formula, functional, remark, out-of-plane static dielectric constant of the film
P63/mmc BN(0001) on Fm-3m NbN(100), r2SCAN+rVV10, this method missed its lab check, 3.27